{"formula": "Sr2Cu5F14", "sg": "C2/c, #15", "xc": "r2SCAN+U", "electrons per atom (filled shells, Cu 3d)": 9.1, "band centre from the valence band top (filled shells, Cu 3d) [eV]": -2.89, "electrons per atom (filled shells, F 2p)": 5.7, "band centre from the valence band top (filled shells, F 2p) [eV]": -3.01}